Computed values

1. InGa5P6 [No. 25]: DFT (PBEsol) calculated widest gap in the density of states around E_F 1.339 eV, calculated energy gap between occupied and unoccupied states 1.339 eV
2. SnGe6Si [No. 82]: evGW0@r²SCAN calculated widest gap in the density of states around E_F 0.698 eV, calculated energy gap between occupied and unoccupied states 0.698 eV